{"formula": "CdZn6S7", "sg": "R3m", "case": "neutral H interstitial, 42-atom cell", "xc": "GGA-PBEsol", "remark": "doubtful: the moment doesn't fit the electron count, so bands are partly filled on this k-mesh", "net spin moment of the cell [μB]": 0.875, "largest spin moment on one atom [μB]": 0.133}
{"formula": "Mo2SSeTe2", "sg": "P1", "case": "P on the Se site, substitution level 1/6", "xc": "HSE", "remark": "doubtful", "net spin moment of the cell [μB]": 0.250, "largest spin moment on one atom [μB]": 0.047}
{"formula": "LaAuO3", "sg": "P2_1/m", "case": "Co on the Au site, substitution level 1/6", "xc": "GGA-PBEsol", "net spin moment of the cell [μB]": 2, "largest spin moment on one atom [μB]": 1.548}
{"formula": "Zr2N2O", "sg": "Immm", "case": "vanadium on the Zr site, ε_biaxial = +3%, strain plane (100) in the ordered-cell basis, V doping level 10%", "xc": "GGA-PBEsol", "net spin moment of the cell [μB]": 1, "largest spin moment on one atom [μB]": 0.852}
{"formula": "Hg2PCl2", "sg": "C2/m", "case": "Cu on the Hg site (next to 1 Cl and 1 P), substitution level 1/12", "xc": "LDA", "net spin moment of the cell [μB]": 1, "largest spin moment on one atom [μB]": 0.408}
{"formula": "K2PtI6", "sg": "P4/mnc", "case": "Se substituting for I (5-fold site), 1 in 24", "xc": "LDA", "net spin moment of the cell [μB]": 1, "largest spin moment on one atom [μB]": 0.638}
{"formula": "LiNbO3-type ZnPbO3", "sg": "R3c", "case": "neutral Pb vacancy, 40-atom cell", "xc": "r²SCAN", "net spin moment of the cell [μB]": 4, "largest spin moment on one atom [μB]": 0.654}
{"formula": "ZnCrAlS4", "sg": "Imma", "case": "Si substituting for Al, 1 in 4", "xc": "LDA", "net spin moment of the cell [μB]": 11, "largest spin moment on one atom [μB]": 2.655}